Computed values

- tetragonal O6 Pb1 Sn2 Zr1 (P4mm, tetragonal): GW (G₀W₀@r2SCAN) theoretical smallest direct gap 3.374 eV
- rhombohedral Co2 Fe1 Ni1 S6 (R3, rhombohedral), -0.75% [0001] uniaxial strain: LDA density of states within about 0.2 eV of the Fermi level 0.468 states/eV per atom
- monoclinic Al3 In3 Se2 Te4 (Cm, monoclinic), biaxial ε_∥ = +1%, (001) plane: TASK theoretical band gap 2.02 eV
- rhombohedral Pb4 S1 Se2 Te1 (R3m, rhombohedral), ordered R3m structure with 10% unlike-atom pairs: r²SCAN energy relative to the R3m order with 20% unlike pairs 0.554 meV/atom
- orthorhombic Ag1 Cu2 Mn1 Se4 (Ama2, orthorhombic): r²SCAN volume 22.3 Å³ per atom
- U2Ni3Al (P63/mmc): PBEsol+SOC (remark: doubtful) net magnetic moment 0.19 μB per atom
- monoclinic C14H24Pb2 (C2/m, monoclinic): LDA (remark: doubtful: it includes the strain energy of another functional's geometry) formation energy 0.05 eV per atom
- monoclinic Mg2 S2 Se1 Zn1 (C2, monoclinic): GGA-PBEsol mean electron effective mass 0.36 electron masses
- scheelite-type YVO4 (I41/a): HSE06+BSE binding energy of the lowest direct exciton 1.040 eV, energy of the lowest bright exciton 3.816 eV, refractive index at 589 nm with excitons 2.257 [expt.: YVO4 (tetragonal, I41/amd): refractive index 2.1 (single crystal, average index)]
- orthorhombic Pd5 Pt6 Si1 (Cmmm, orthorhombic): r²SCAN density 16.16 g/cm³, mean distance to the nearest neighbour 2.696 Å, lattice constant a 3.879 Å, lattice constant b 11.91 Å, lattice constant c 7.696 Å, mean distance from the Pd site to its 12 nearest neighbours 2.768 Å
- trigonal Se4 Sn2 Te2 V1 (P3m1, trigonal): r2SCAN+rVV10 volume 25.9 Å³ per atom
- orthorhombic Co1 Pt1 Ru1 V1 (Pmmm, orthorhombic): PET-OMat-S (machine-learned potential) shear modulus (Hill average) 151.7 GPa, Young's modulus (Hill average) 374.0 GPa, Poisson's ratio (Hill average) 0.233, longitudinal speed of sound in a polycrystal 5.829 km/s, transverse speed of sound in a polycrystal 3.440 km/s, elastic Debye temperature 480.7 K